{"compound": "D022 TiAl3", "method": "EAM (force field)", "remark": "doubtful: it relaxed to a cell whose proportions differ from the given one's by over 8%", "volume [Å³ per atom]": 17.1}